Computed values

With transition-state theory on rev-vdW-DF2//r2SCAN+rVV10, we obtain for the reaction Si3H8(g) → SiH(SiH3)2* + H* (dissociative adsorption) at the two atoms of the upper terrace's last dimer (bare Si and bare Si) on otherwise H-covered Si(001)-2×1 with rebonded SB steps (4.73 nm² cell) (remark: r2SCAN+rVV10 missed its lab check on barriers) a decadic logarithm of the rate per available site in 1/s, from the gas phase over the barrier, at 1 Torr and 400 °C of 2.0, a decadic logarithm of the rate per available site in 1/s, from the gas phase over the barrier, at 1 Torr and 600 °C of 1.8, a decadic logarithm of the rate per available site in 1/s, from the gas phase over the barrier, at 1 Torr and 800 °C of 1.6, a decadic logarithm of the rate per available site in 1/s, from the gas phase over the barrier, at 1 Torr and 1000 °C of 1.6, a base-10 logarithm of the rate constant (s⁻¹) at 400 °C, with the adsorbed state as the initial state of 10.3 and a base-10 logarithm of the rate constant (s⁻¹) at 600 °C, with the adsorbed state as the initial state of 10.7.
With rev-vdW-DF2, we obtain for the CH$_{3}$F/Rh(111) adsorption system (remark: this method missed its lab check on binding energies) a ΔG$_{ads}$ (harmonic approximation, 200 °C, 10 Pa) of 0.76 eV, a ΔG$_{ads}$ (harmonic approximation, 300 °C, 10 Pa) of 0.95 eV and a ΔG$_{ads}$ (harmonic approximation, 400 °C, 10 Pa) of 1.14 eV.
With rev-vdW-DF2, we obtain for SiBrCl$_{3}$ on Si-terminated TaSi$_{2}$(10$\bar{1}$2) a Cl–Si bond length in the adsorbate of 2.04 Å and a Si–Br bond length in the adsorbate of 2.21 Å.
Calculations on an O atom (neighbours Ga at 1.81 Å (which has 3 O), Ga at 1.86 Å (4 O), In at 2.23 Å (6 O); 3.09 Å from the defect) at an O vacancy (charge +1; the missing O was bonded to 2 In and 2 Ga; nearest metals Ga at 1.9 Å, In at 2.0 Å, In at 2.6 Å, Ga at 2.7 Å and Zn at 3.0 Å) in amorphous In-Ga-Zn oxide (In:Ga:Zn = 2:3:1) with HSE06 on r2SCAN geometries (remark: a learned potential made the glass; this form is never the stable one in HSE06) yield an integrated s spin density within the atom's PAW sphere of 0.007 electrons and a p-electron spin moment of the atom within its PAW sphere of 0.081 electrons.
With transition-state theory on r2SCAN+rVV10, we obtain for tetrakis(ethylmethylamido)hafnium adsorbed on a full inhibitor layer of trimethoxy(propyl)silane (bound by Si(nPr)(OMe)3 → SiC6H15O3* + ½ H2; 1.9 per nm²) on Ru(0001) (clean surface) (1.57 nm² cell, gas at 10 Pa) (remark: not checked against measurements; with estimated vibrations) a log₁₀ of the equilibrium fractional surface coverage of the undissociated molecule at 250 °C, reactions excluded of -8.7.
Calculations on an extra K atom in amorphous SiO2 with one OH group to six Si (charge +1, mean over cells' lowest sites) with r2SCAN (remark: this method missed its lab check; the glass is a bond-switching model) yield a shortest interatomic distance from K of 2.69 Å.
With r2SCAN, we obtain for carbon at the coincidence-lattice interface between the (001) faces of Mo and TiN (one solute atom per 0.79 nm², matched at 8:9 surface cells, rotated by 45°, TiN strained by -0.7% and -0.7%) (remark: this method missed its lab check; an idealized interface, with no sites tried inside the TiN) a solute-induced change in the work of separation per solute atom in the Rice-Wang model, solute on the TiN side after fracture (negative = embrittling) of 2.89 eV and a W$_{sep}$(segregated) − W$_{sep}$(clean) per unit area, solute on the TiN fracture surface of 0.58 J m⁻².
Calculations on MoCl5 adsorbed on a full inhibitor layer of acetylacetone (enol) (bound by Hacac + NH2* → C5H7O2* + NH3; 3.4 per nm²), less one molecule per cell, on amorphous Si$_{3}$N$_{4}$ with surface densities of 4.3 NH$_{2}$ and 4.3 NH per nm² (1.16 nm² cell) with optB88-vdW//r2SCAN+rVV10 (remark: not checked against measurements; one patch of a glass that a learned potential made; the slab has a lower form) yield an E$_{ads}$ of the molecule (negative = bound) of -1.60 eV.
With PBEsol on r2SCAN geometries, we obtain for an extra Na atom in amorphous Si3N4 (Fermi level at mid-gap) (remark: not checked against measurements; a learned potential made the glass; the guest binds to a flaw of the glass in some cells) a thermodynamically stable charge state of 1 e.
Calculations on the gas-phase electron-impact dissociative ionization e + GeHBr$_{3}$ → GeBr$_{3}$⁺ + H + 2e with r2SCAN-D4//ωB97X-D3(BJ) (remark: not checked against measurements) yield a thermodynamic threshold (T = 0 K) of 11.18 eV.
With r2SCAN, we obtain for Li$_{2}$AgSn$_{2}$ (#141) (r2SCAN structure) a ρ₀λ product along a (constant mean free path approximation) of 19.6 ×10⁻¹⁶ Ω m², a ρ₀λ product along c (constant mean free path approximation) of 29.7 ×10⁻¹⁶ Ω m² and a resistivity-mean free path product ρλ in the constant-λ approximation (from the orientationally averaged conductivity) of 22.1 ×10⁻¹⁶ Ω m².
With r2SCAN, we obtain for an O atom (neighbours Ga at 1.85 Å (which has 3 O), Zn at 2.04 Å (4 O), Ga at 2.09 Å (5 O), In at 2.21 Å (5 O); 2.8 Å from the defect) at an O vacancy (charge +1; the missing O was bonded to 1 In, 1 Ga and 2 Zn; nearest metals Ga at 1.7 Å, Zn at 2.3 Å, In at 2.4 Å, Zn at 2.5 Å and Zn at 3.3 Å) in In-Ga-Zn oxide (amorphous, 4:1:1 metal atomic ratio) (remark: a learned potential made the glass; it may ionize in a larger cell; this form is never the stable one in HSE06) an integrated s spin density within the atom's PAW sphere of 0.005 electrons and a p-electron spin moment of the atom within its PAW sphere of 0.043 electrons.
Calculations on Mg in an interstitial position in indium gallium zinc oxide (#160) with HSE06 yield a shortest Mg–O bond length, q = +2 of 2.03 Å.
With r2SCAN+rVV10, we obtain for wurtzite GaN with 25% Mg and 12.5% Nb on the cation sublattice (stress-free, one quasi-random Ga30Mg12Nb6N48 cell) a mean Bader charge on Ga atoms of 1.64 e, a mean Bader charge on Nb atoms of 2.36 e, a mean Bader charge on Mg atoms of 1.70 e and a mean Bader charge on N atoms of -1.75 e.
With ωB97M-V//ωB97X-D3(BJ), we obtain for gas-phase fragmentation of the AsO$_{2}$⁻ anion to AsO⁻ and atomic oxygen (remark: not checked against measurements) an E$_{diss}$ at 0 K of 5.79 eV.
Calculations on the insertion reaction MoO$_{2}$Cl$_{2}$ + SiF$_{2}$ → MoO$_{2}$(SiClF$_{2}$)Cl in the gas phase with ωB97X-D3(BJ) yield a singlet TS entropy relative to isolated reactants (T = 298 K, p = 1 bar) of -161.8 J/(mol K) and a vibrational zero-point component of Δ‡H on the singlet PES referenced to the separated reactants of 2.9 kJ mol⁻¹.
With r2SCAN+rVV10, we obtain for TiI4(ads) on a-Al2O3, OH site density 7.2 /nm² (non-dissociative adsorption, θ = 0.90 nm⁻²) (remark: not checked against measurements; partly dissociated, with a bond stretched by over 18%; one small patch, and a learned potential made the glass; the surface is metastable, as it has a lower form; a bond of the surface opens) an adsorption energy E$_{ads}$ (negative = exothermic) of -1.71 eV.
With r2SCAN+rVV10, we obtain for a C atom (in C6H19N2Si, which has no bond to the surface; bonded to 3 H and N; C-N 1.46 Å) of reacted SiMe2(NMe2)2 (turned into C6H19N2Si (with H from the slab, with no bond to the surface)) on TiN(111) with a mixed O/OH termination (O:OH = 2:1) filling all sites of the next N layer (coverage 1.08 per nm²) (remark: an idealized termination; other products may be lower) a minimum bond distance r$_{min}$(C–H) of 1.09 Å, a maximum C–H bond length of 1.10 Å and a z − z(top heavy atom of the adsorbate-free surface) of 2.7 Å.
With DD-PBE0 on HSE06 geometries, we obtain for a H–vacancy defect pair (H$_\text{i}$–v$_\text{Si}$) in β-silicon carbide (3C polytype, charge 0, spin 3/2, about C3v symmetry, nucleus: Si with 4 C at 1.85 to 1.90 Å, 1.85 Å from the atom with the most spin, mean of 3 alike) (remark: a state with opposed spins is lower; not HSE06's ground state) a N↑ − N↓ in the atom's Voronoi cell of 0.011 electrons.
Calculations on rutile-type TiO$_{2}$ with 1 Ge substituted for Ti per 8 formula units ((110) film clamped to the lattice of RuO2, space group Cm) with r2SCAN+rVV10 (remark: not checked against measurements; for one orientation of the dopants) yield a CN_eff(Ge) of 6, a largest Ge displacement magnitude u$_{max}$ from ideal positions of 0.01 Å and a largest O displacement magnitude u$_{max}$ from ideal positions of 0.09 Å.
Calculations on near-interface Si dangling bond (back bonds: 2 Si, 1 O) in SiO$_{2}$ on Si(001) (1.2 Å into the Si from interface 1, total charge 0, reaction: Si• + H2 → Si-H + H) with HISS (remark: one path at one site in one model; the released atom ends up bonded, not free; the same calculation in HSE06 missed its lab check) yield a forward energy barrier of 0.91 eV, a reverse activation energy of 1.42 eV and an energy of reaction (final minus initial state) of -0.51 eV.
Calculations on one HCl molecule in a-SiC:H with 42 at.% H (modeled as Si$_{40}$C$_{44}$H$_{60}$) (at one cell's bottleneck, centred 1.55 Å from the nearest atom of the undisturbed glass, closest contact H to H 1.39 Å) with PBE0-D3(BJ) on r2SCAN+rVV10 geometries (remark: not checked against measurements; the glass is a bond-switching model; for the intact gas, which may also react with the glass) yield a permeation energy barrier ΔE$_{perm}$ (top of the easiest pathway through the glass, with the free gas as zero) of 1.20 eV and an activation energy for diffusion, from the most stable site to the top of the easiest path through the glass of 1.38 eV.
With HSE06, we obtain for wurtzite AlN with 12.5% Zn and 4.17% Mo on the cation sublattice (stress-free, one quasi-random Al40Zn6Mo2N48 cell) (remark: the same calculation in r2SCAN+rVV10 missed its lab check) a thickness-extensional coupling factor squared, k_t² of 6.7 %.
Calculations on thermal-mode ALD of RhAl, step 1 RhH(PF$_{3}$)$_{4}$, step 2 Al(C$_{2}$H$_{5}$)$_{3}$, on the RhAl(110) growth surface with both Al and Rh in the terminating layer (doses: 10 Pa for 2 s then 100 Pa for 10 s, with 5 s purges) with a mean-field microkinetic model on optB88-vdW//rev-vdW-DF2 (worse than guessing on published processes) (remark: this model missed its lab check; growth from the precursor alone may be false; saturation is unsure, as dense layers rebuild the surface; no growth of RhAl, with solid C favoured; that may be false, as this functional puts deposition too far uphill; not yet steady) yield a net GPC (Al, 300 °C) of 0.0058 atoms/nm², a net GPC (Rh, 300 °C) of 0.00 atoms/nm², a net GPC (Al, 400 °C) of 0.050 atoms/nm² and a net GPC (Rh, 400 °C) of 0.00 atoms/nm².